{"formula": "C4N5Te3", "sg": "P-1", "case": "at 4.5 gigapascals", "xc": "PBEsol+D3", "electronic DOS in a window of about ±0.4 eV centered on the Fermi energy [states/eV per atom]": 0.185}
{"formula": "silicon ditelluride", "sg": "Pa-3", "case": "+1.6% [111] uniaxial strain", "xc": "DFT (PBEsol)", "electronic DOS in a window of about ±0.4 eV centered on the Fermi energy [states/eV per atom]": 0.566}
{"formula": "Fe2Pd3Au", "sg": "P4/mmm", "case": "magnetic moments reversed on every other (110) plane", "xc": "OFR2", "electronic DOS in a window of about ±0.4 eV centered on the Fermi energy [states/eV per atom]": 0.924, "maximum spin magnetic moment on a single atom [μ_B]": 3.029}
{"formula": "Hf2TiPd4Bi4", "sg": "Pm", "xc": "DFT (PBEsol)", "electronic DOS in a window of about ±0.4 eV centered on the Fermi energy [states/eV per atom]": 0.571}
{"formula": "HgVS2", "sg": "Pmc21", "case": "no spin", "xc": "DFT-LDA", "electronic DOS in a window of about ±0.4 eV centered on the Fermi energy [states/eV per atom]": 0.612}
{"formula": "W2CoIr", "sg": "Pmma", "case": "-0.75% biaxial strain in the (010) plane", "xc": "DFT (PBEsol)", "electronic DOS in a window of about ±0.4 eV centered on the Fermi energy [states/eV per atom]": 0.771, "strain energy Es [meV atom⁻¹]": 3.412, "avg. in-plane stress (+ = tension) [GPa]": -5.077}
{"formula": "CrMnPt4Al2", "sg": "P4mm", "xc": "DFT (r2SCAN)", "electronic DOS in a window of about ±0.4 eV centered on the Fermi energy [states/eV per atom]": 0.399, "maximum spin magnetic moment on a single atom [μ_B]": 3.935}
{"formula": "U2Mn3Si", "sg": "P63/mmc", "xc": "PBEsol+SOC", "remark": "doubtful", "electronic DOS in a window of about ±0.4 eV centered on the Fermi energy [states/eV per atom]": 1.620, "maximum spin magnetic moment on a single atom [μ_B]": 1.170, "maximum absolute site-resolved orbital moment m_orb [μ_B]": 0.231}
{"formula": "Fe7Ni5", "sg": "Pmm2", "xc": "DFT (r2SCAN)", "electronic DOS in a window of about ±0.4 eV centered on the Fermi energy [states/eV per atom]": 0.698, "electron spin polarization in an energy window around EF [%]": -62.26, "maximum spin magnetic moment on a single atom [μ_B]": 2.852}
{"formula": "HfFe2Al", "sg": "P4/mmm", "case": "ordered, space group P4/mmm, 33% unlike pairs", "xc": "DFT (PBEsol)", "electronic DOS in a window of about ±0.4 eV centered on the Fermi energy [states/eV per atom]": 1.190, "maximum spin magnetic moment on a single atom [μ_B]": 0.292, "ΔE relative to the Fm-3m configuration [meV atom⁻¹]": 76.62}
{"formula": "Ti2ZrMoTe8", "sg": "P2/m", "xc": "rVV10", "electronic DOS in a window of about ±0.4 eV centered on the Fermi energy [states/eV per atom]": 0.599, "electron spin polarization in an energy window around EF [%]": 5.93, "maximum spin magnetic moment on a single atom [μ_B]": 0.962}
{"formula": "CrWB8", "sg": "Pmn21", "xc": "rSCAN", "electronic DOS in a window of about ±0.4 eV centered on the Fermi energy [states/eV per atom]": 0.113}